Q: What does DFT-PBE give for orthorhombic Ta2NbP3 (Pmc21)?
A: The E_f is -0.51 eV per atom.

Q: What does DFT-PBE give for NaZnF3 (Pnma) (-1.5% biaxial strain in the (001) plane)?
A: The calculated band gap is 3.91 eV.

Task: estimate the DFT-PBEsol result for monoclinic Ga3AlN4 (Cm) (+1.2% [001] uniaxial strain).
Answer: calculated band gap 2.32 eV
In experiments on Al0.25Ga0.75N (alloy, amorphous), the optical gap is 4.1 eV (film, from transmission cutoff near 300 nm, UV-visible transmission).

Task: estimate the MACE-MPA-0 (machine-learned potential) result for AlTaN2O (Fmmm).
Answer: volume 11.8 Å^3/atom